DFT (r2SCAN) predicts that Mn8CoNi3Al4 (#215) (under uniaxial strain of +1.6% in the [110] direction) (remark: doubtful: the cells may be in different spin or electronic states, so their differences needn't come from the stated change) has a net magnetic moment μ of 1.78 μB per atom.
DFT (r2SCAN) predicts that Sr2CuWO6 (strontium copper tungstate) (#12) has a net magnetic moment μ of 0.10 μB per atom.
DFT (LDA) predicts that L12 PtNi3 (Pm-3m) has a net magnetic moment μ of 0.55 μB per atom. Measurements on PtNi3 (Pm-3m) find a saturation moment per atom of 0.415 μB (Cu3Au type, 0 K, ordered state).
HSE12 gives a 2D sheet of PuBr3 (plutonium(III) bromide) a net magnetic moment μ of 1.25 μB per atom.
DFT (LDA) predicts that MnCu4S5 (I-4) has a net magnetic moment μ of 0.21 μB per atom.
PBEsol+SOC predicts that Fe6PtNi (#123) (P4/mmm-ordered, unlike-pair fraction 33%) has a net magnetic moment μ of 2.10 μB per atom.
mBEEF gives CoCu2 (#164) a net magnetic moment μ of 0.58 μB per atom.
hybrid DFT (HSE06) gives Pb2FeTaO6 (lead ferrotantalate) (#25) (remark: not the ground state) a net magnetic moment μ of 0.50 μB per atom.
r2SCAN+rVV10 predicts that Cr3AlN2 (P63/mmc) has a net magnetic moment μ of 1.20 μB per atom.
mBEEF gives MoPd3 (#221) a net magnetic moment μ of 0.00 μB per atom.
DFT (r2SCAN) predicts that Pb2MnWO6 (lead manganese tungstate) (#12) (collinear up-up-down state) has a net magnetic moment μ of 0.17 μB per atom.
DFT (PBEsol) predicts that MgMnRu4Ga2 (#123) has a net magnetic moment μ of 0.25 μB per atom.